Computed values

| Compound | Symmetry | Method | Result |
|---|---|---|---|
| C15H11AgCl3N5O3 | P-1 | r2SCAN+rVV10 | elastic shear modulus 7.2 GPa; modulus of elasticity in tension 19.4 GPa; Poisson's coefficient ν 0.34; crystal density 2.06 g/cm³; B 15.9 GPa; universal anisotropy 4.4 |
| Rb3IrF8 | P63mc | r²SCAN | 4p-projected electron count per Rb site in the occupied bands 6.0; occupied Rb 4p band centre relative to the VBM -8.08 eV; 5d-projected electron count per Ir site in the occupied bands 6.1; occupied Ir 5d band centre relative to the VBM -3.89 eV; 2p-projected electron count per F site in the occupied bands 5.6; occupied F 2p band centre relative to the VBM -3.26 eV |